La8AsTe4S3 (R-3m), Br substituting for S, 1 in 6 by DFT (LDA) => substitution energy 1.42 eV
orthorhombic O3 V1 Zn1(001) (Pnma, No. 62), film 10.1 angstroms in thickness by hybrid DFT (HSE06) (remark: doubtful) => computed band gap 0.47 eV
orthorhombic Cd2 Ge1 Se4 (Fmm2, No. 42) by DFT (r2SCAN) => median photon energy hν for optical transitions 5.208 eV
orthorhombic Ga2 N1 Ta4(010) (Pbam, No. 55), film 14.7 angstroms in thickness by DFT (r2SCAN) => E_surf 2.89 J/m²
hexagonal Bi2 Fe1 Hf3 Zr3 (P-62m, No. 189), Ta substitutional on Zr, 11.1% Ta substitution by TASK => density of states within about 0.4 eV of the Fermi energy 0.640 states/eV per atom
layered perovskite NaLaTiO4(100), film 9.4 angstroms in thickness by HSE12s => computed band gap 4.53 eV
triclinic Al1 Ga3 In1 Sb5 (P1, No. 1), neutral Al-on-Ga antisite defect (site 1 of 3), vs. pure elements, 30 atoms/cell by hybrid DFT (HSE06) (remark: doubtful: it includes the strain energy of another functional's geometry) => defect formation energy -0.08 eV
hexagonal Pt2 Te1 (P6_3/mmc, No. 194), P substitutional on Te, 1 in every 8 substituted by vdW-DF3-opt1 => density of states within about 0.4 eV of the Fermi energy 0.441 states/eV per atom